We ran RPBE + Boltzmann transport on AsCu2 [P4/nmm] (remark: the same calculation in r2SCAN missed its lab check) and found that its λ_a at 295 K, electron mean free path from (ρλ)_a/ρ_ph,a is 6.16 nm, its electron mean free path in the c direction at 295 K, as the ρλ product over the electron-phonon resistivity is 6.26 nm, its current-weighted electron MFP along a at 295 K is 6.53 nm and its current-weighted electron mean free path along the c axis at 295 K is 6.38 nm.